formula & system & method & H-C distance (forming bond) [Å] & Mayer bond order (MBO) of the H–C bond being formed \\
\hline
first-order saddle point along the gas-phase silylation pathway from Ti(CH3)Cl3 + SiH4 to Ti(SiH3)Cl3 + CH4 & singlet path & ωB97X-D3(BJ) & 1.43 & 0.36 \\